Simulation summary

NF₂ on the hydroxylated (0001) face of alpha-phase Al₂O₃ bearing 15.3 bridging OH nm⁻², coverage 0.73 per nm², intact by RPBE-D3//r²SCAN+rVV10 (remark: not checked against measurements) => adsorption energy, negative when adsorption is favourable -0.18 eV
benzene adsorbed on bare NiSi(010), in the setting Pnma, whose b is the shortest axis, coverage 0.89 per nm², intact by r²SCAN+rVV10 (remark: not checked against measurements; the thin slab distorts; the surface is metastable, as it has a lower form) => adsorption energy, negative when adsorption is favourable -1.53 eV
MeCHO adsorbed on bare TiN(100), coverage 0.86 per nm², intact by vdW-DF2 (remark: the same calculation in r2SCAN+rVV10 missed its lab check) => adsorption energy, negative when adsorption is favourable -1.07 eV
atomic F adsorbed on Si(111), with one Cl on each top Si atom, coverage 0.87 per nm² by ωB97M-V//r²SCAN+rVV10 (remark: not checked against measurements; a bond of the surface opens) => adsorption energy, negative when adsorption is favourable -2.73 eV, adsorption energy relative to ½ F₂ -1.91 eV
Ru(acac)2(CO)2 adsorbed on Ru(0001) precovered with 3.8 NH per nm², 1.59 nm² cell, acac: acetylacetonate by rev-vdW-DF2 (remark: this method missed its lab check on clean surfaces) => surface binding energy of the adsorbate, E_b (negative if bound) -2.32 eV, coverage-induced change in adsorption energy from the clean surface (positive if weaker) 0.56 eV
ZnEt2 adsorbed on hydroxylated monoclinic ZrO2(-111), with 4.5 bridging OH per nm², coverage 0.75 per nm², intact by rev-vdW-DF2//r²SCAN+rVV10 (remark: not checked against measurements; a bond of the surface opens) => adsorption energy, negative when adsorption is favourable -1.06 eV
Si(nPr)(OMe)3 adsorbed on Mo(110), with half a layer of O in threefold hollows (2×1), coverage 0.55 per nm², intact by r²SCAN+rVV10 (remark: not checked against measurements) => adsorption energy, negative when adsorption is favourable -1.79 eV
CH3F adsorbed on bare Ir(111), coverage 0.98 per nm², intact by r²SCAN+rVV10 (remark: this method missed its lab check) => adsorption energy, negative when adsorption is favourable -0.34 eV
H₂O on GaN(0001) where each top Ga atom carries either NH₂ (three in four) or NH₃ (one in four), coverage 0.95 per nm², intact by RPA@PBEsol//r²SCAN+rVV10 (remark: not checked against measurements; the slab has an unscreened polarization field) => adsorption energy, negative when adsorption is favourable -0.23 eV
HF adsorbed on aminated monoclinic HfO2(001), with 3.8 bridging NH2 and 3.8 bridging OH per nm², coverage 0.95 per nm², intact by r²SCAN+rVV10 (remark: not checked against measurements; the surface is metastable, as it has a lower form; at best metastable, as a reacted form is lower in r2SCAN+rVV10) => adsorption energy, negative when adsorption is favourable -0.49 eV
SiH3(NEt2) adsorbed on Si0.5Ge0.5(100)-(2×1), with one H on each dimer atom, coverage 0.82 per nm², intact by r²SCAN+rVV10 (remark: not checked against measurements; one random arrangement of the alloy) => adsorption energy, negative when adsorption is favourable -0.46 eV
Al(Me-amd)(CH3)2 adsorbed on Al/Rh-terminated RhAl(110), Me-amd: N,N'-dimethylacetamidinate by RPBE//rev-vdW-DF2 (remark: the same calculation in rev-vdW-DF2 missed its lab check) => surface binding energy of the adsorbate, E_b (negative if bound) 0.22 eV, ΔE_f [Al(s), CH₄(g), NH₃(g), H₂(g) reference] 5.86 eV
HF/rutile SnO₂(110), hydroxylated (terminal OH: 4.7 nm⁻², bridging OH: 4.7 nm⁻²), coverage 0.78 per nm², intact by HSE06-D3//r²SCAN+rVV10 (remark: not checked against measurements; partly dissociated, with a bond stretched by over 18%; depends on the slab's thickness) => adsorption energy, negative when adsorption is favourable -0.70 eV
Ti(OMe)4 adsorbed on α-cristobalite SiO2(101) with 2.4 OSiMe3 and 2.4 OH per nm², coverage 0.61 per nm², intact by r²SCAN+rVV10 (remark: not checked against measurements; one of several forms of this termination; counts from the monomer, though the vapour can be largely dimers) => adsorption energy, negative when adsorption is favourable -0.95 eV
atomic fluorine adsorbed on the clean (111) facet of Cu, coverage 1.14 per nm² by rev-vdW-DF2 (remark: the same calculation in r2SCAN+rVV10 missed its lab check) => adsorption energy, negative when adsorption is favourable -4.07 eV, adsorption energy relative to ½ F₂ -2.89 eV
EtOH adsorbed on hydroxylated wurtzite ZnO(0001), with 5.6 bridging OH per nm², coverage 0.92 per nm², intact by RPBE-D3//r²SCAN+rVV10 (remark: not checked against measurements; the slab has an unscreened polarization field; at best metastable, as a reacted form is lower in r2SCAN+rVV10; a bond of the surface opens) => adsorption energy, negative when adsorption is favourable -1.36 eV